Formula  Symmetry  Method  Signed inversion gap at the r2SCAN level (positive if normal, negative if inverted) [eV]
AgCuInGaTe4  I-4  r²SCAN with spin-orbit coupling  0.42
Bi4GeS7  P-3m1  r²SCAN with spin-orbit coupling  0.46
Bi2SnSe4  R-3m  r²SCAN with spin-orbit coupling  -0.10
Ag3BiTe3  R-3  r²SCAN with spin-orbit coupling  0.85
Hg8Te7Se  F-43m  r²SCAN with spin-orbit coupling  -0.81
Ag2ZnGeTe4  I-4  r²SCAN with spin-orbit coupling  0.26
ZnIn2SnSb4  I-42m  r²SCAN with spin-orbit coupling  0.12
orthorhombic FeTe2  -  r²SCAN with spin-orbit coupling  1.13